{"compound": "LiBiO3 (lithium bismuthate)", "space_group": "No. 148", "measured": "LiBiO3 (Pccn): optical gap = 1.7 eV (diffuse reflectance)", "method": "HSE06@PBE", "calculated Eg [eV]": 2.46}
{"compound": "MoAg", "space_group": "P-6m2", "method": "SevenNet-l3i5 (machine-learned potential)", "Hill shear modulus [GPa]": 35.26, "polycrystalline Young's modulus (Hill) [GPa]": 99.05, "elastic stiffness constant C11 [GPa]": 245.0, "elastic stiffness constant C12 [GPa]": 207.5, "elastic stiffness constant C13 [GPa]": 94.35, "elastic stiffness constant C33 [GPa]": 285.1}
{"compound": "Pt2Ir2GeSi3", "space_group": "Pm", "system": "on the lattice of Pt2Ni2GeSi3", "method": "revPBE", "density of electronic states g(E) within roughly 0.2 eV on either side of the Fermi level [states/eV per atom]": 0.154}
{"compound": "SnGe2C3", "space_group": "No. 9", "system": "P1 order", "method": "revPBE", "remark": "doubtful: it includes the strain energy of another functional's geometry", "formation energy from the elements [eV/atom]": 0.54}